First-principles data

With GGA-PBEsol, we obtain for γ-TiAl (P4/mmm) (+2% uniaxial strain along [110], other dimensions held) a DOS within ~0.2 eV of EF of 0.911 states/eV per atom, a mean carrier speed at the Fermi energy of 3.693 10⁵ m/s, a ħω_p (directional average) of 4.840 eV, a directionally averaged resistivity–mean free path product of 8.795 10⁻¹⁶ Ω m², an energy difference ΔE with respect to the unstrained lattice of 3.686 meV/atom and an axial stress under uniaxial loading (tensile positive) of 3.554 GPa.
With LDA, we obtain for L12 ZrIr3 (Pm-3m) (-1.5% biaxial strain in the (001) plane) a DOS within ~0.2 eV of EF of 0.631 states/eV per atom, a mean carrier speed at the Fermi energy of 5.613 10⁵ m/s, an energy difference ΔE with respect to the unstrained lattice of 9.868 meV/atom and an average in-plane normal stress (+ tensile, − compressive) of -7.165 GPa.
With GGA-PBEsol, we obtain for HfWVC2 (R3m) a DOS within ~0.2 eV of EF of 0.318 states/eV per atom, an arithmetic mean of the Voigt and Reuss shear moduli of 155.2 GPa, a Young's modulus E in the Hill approximation of 386.6 GPa, a C11 of 465.0 GPa, a C12 of 110.5 GPa and a C13 of 163.3 GPa.
Calculations on hexagonal tantalum diboride with r²SCAN yield a DOS within ~0.2 eV of EF of 0.322 states/eV per atom and a mean carrier speed at the Fermi energy of 8.976 10⁵ m/s.
With AM05, we obtain for YLi5 (P6/mmm) a DOS within ~0.2 eV of EF of 0.842 states/eV per atom.
With GGA-PBEsol, we obtain for cubic magnesium stannide (at 3 GPa) (remark: doubtful) a DOS within ~0.2 eV of EF of 0.071 states/eV per atom.
With WC, we obtain for fluorite-type cobalt disilicide (Fm-3m) a DOS within ~0.2 eV of EF of 0.336 states/eV per atom and a mean carrier speed at the Fermi energy of 7.604 10⁵ m/s.
Calculations on Ti2Ga (P63/mmc) with GGA-PBEsol yield a DOS within ~0.2 eV of EF of 1.154 states/eV per atom, a ħω_p (directional average) of 3.640 eV, an ωp (basal plane) of 2.843 eV, a Drude plasma energy ħω_p along the c axis of 4.857 eV, a directionally averaged resistivity–mean free path product of 10.07 10⁻¹⁶ Ω m² and a ρλ perpendicular to the c-axis of 15.15 10⁻¹⁶ Ω m².